Computed values

formula & space group & functional & remark & result \\
\hline
Cu6GdNaO8 & Pm-3 & r2SCAN+U & - & quadrupole coupling size (Gd) 27.5 MHz; highest NQR line (Gd) 14.3 MHz; field gradient Vzz (Cu) -3.64 ×10²¹ V/m²; field gradient's asymmetry (Cu) 0.12; quadrupole coupling size (Cu) 19.3 MHz; highest NQR line (Cu) 9.70 MHz \\
Pt2Ni3Ti3 & Pmmm & r2SCAN & - & elastic constant (C44) 91.7 GPa; elastic constant (C55) 111 GPa; elastic constant (C66) 108 GPa \\
Ru2WMg & P4/mmm & r2SCAN & - & shear modulus 108 GPa; Young's modulus 273 GPa; Poisson ratio 0.26; density 11.4 g/cm³; hydrostatic bulk modulus 186 GPa; universal anisotropy index 0.12 \\
Fe4LaSi & Cmmm & r2SCAN & metallic, and in good metals electrons carry most of the heat & bulk over shear modulus 1.78; longitudinal sound speed 5.28 km/s; transverse sound speed 2.99 km/s; mean sound speed 3.33 km/s; Debye temperature 397 K; minimum lattice thermal conductivity 1.0 W/(m K) \\
Cs2RbFeC6N6 & P2_1/c & HSE06 & - & calculated least direct gap 3.15 eV \\
WV6Ge & Amm2 & r2SCAN & - & calculated band gap 0.0 eV \\
orthorhombic ZrPbO3 & - & r2SCAN & - & electrons per atom (filled shells, O 2p) 4.9; band centre from the valence band top (filled shells, O 2p) -2.31 eV \\
Ga3Fe2 & P-3m1 & r2SCAN & - & states at the Fermi level 0.30 per eV per atom \\
MoWSeS3 & P3m1 & r2SCAN+rVV10 & - & gap slope with pressure -26.5 meV/GPa; calculated gap slope with log volume 1.08 eV; calculated least direct gap slope with log volume -1.69 eV; hydrostatic bulk modulus 40.6 GPa \\
AuIrBa2Ge & P4/nmm & r2SCAN & - & absorption of a small sphere in water (400 to 700 nm) 24 μm²/μm³; absorption of a small sphere in water (700 to 1350 nm) 9.5 μm²/μm³ \\
FeVGe & Ima2 & r2SCAN & - & states at the Fermi level per eV per atom of its element (V 3d) 1.01; states at the Fermi level per eV per atom of its element (Fe 3d) 0.66; states at the Fermi level per eV per atom of its element (Ge 4s) 0.012; states at the Fermi level per eV per atom of its element (Ge 4p) 0.098 \\
ZrCs2Br2F4 & I4/mmm & r2SCAN+rVV10 & - & energy above hull 97 meV/atom; cohesive energy 4.65 eV/atom; density 4.27 g/cm³ \\